Calculations on zinc-blende InSb [F-43m] (+0.8% biaxial strain in the (110) plane) with SG4 yield an energy relative to the unstrained cell of 1.019 meV/atom and a mean in-plane stress, positive in tension of 0.614 GPa. With Stillinger-Weber (force field), we obtain for HgZn4Te5 [R3m] (+1% uniaxial strain along [0001]) an energy relative to the unstrained cell of 0.510 meV/atom and a uniaxial stress, positive in tension of 0.564 GPa. Calculations on monoclinic Cu2SiS3 (+1.8% shear strain between [100] and [010]) with PET-OMat-S (machine-learned potential) yield an energy relative to the unstrained cell of 0.688 meV/atom and a shear stress of 0.689 GPa. Calculations on HfSiSe [P4/nmm, No. 129] (+2% biaxial strain in the (100) plane, other dimensions held) with r2SCAN yield an energy relative to the unstrained cell of 10.07 meV/atom and a mean in-plane stress, positive in tension of 4.315 GPa.